Calculated properties

HSE06 predicts that the AgZr$_{2}$Sc$_{2}$(110) surface [I4/mmm] (4.5 Å film) has a work function of 3.43 eV.